Calculations on an O atom (bonded to 1 In and 2 Ga; 2.84 Å from the defect) at an O vacancy holding one H (charge -1; as H on metal; the missing O was bonded to 1 In, 2 Ga and 1 Zn; nearest metals Ga at 1.6 Å, Ga at 1.8 Å, Zn at 2.5 Å, In at 2.8 Å and Ga at 3.3 Å) in amorphous indium gallium zinc oxide with an atomic ratio of In:Ga:Zn = 2:3:1 with HSE06 on r²SCAN geometries (remark: such values missed their lab check; a learned potential made the glass; metals trap two of the electrons, and in HSE06 such forms are almost never as stable as charge +1) yield a quadrupole coupling C_Q of ¹⁷O of 5.18 MHz.